First-principles data

We ran r²SCAN on rutile VO₂ (non-spin-polarized) and found that its ΔEf is -2.6 eV/atom. When VO2 (tetragonal, P42/mnm) is measured, the formation enthalpy is -713 kJ/mol.
When costibite (CoSbS) is calculated with r²SCAN, the ΔEf is -0.4 eV/atom.
When tetragonal ScAlTe (No. 129) is calculated with r²SCAN, the ΔEf is -0.7 eV/atom.
We ran r2SCANh on monoclinic SrAg₇FeV₇F₄₈ (No. 12) and found that its ΔEf is -2.6 eV/atom.
We ran r2SCAN+rVV10 on tetragonal LiMgSb (No. 131) and found that its ΔEf is -0.7 eV/atom.
We ran r²SCAN on rhombohedral ThAgAsO (No. 166) and found that its ΔEf is -1.9 eV/atom.
We ran r²SCAN on Li7Co8C32O32I (R3m) and found that its ΔEf is -0.8 eV/atom.
When tetragonal Al₂WO₆ (No. 136) is calculated with HSEsol, the ΔEf is -2.8 eV/atom.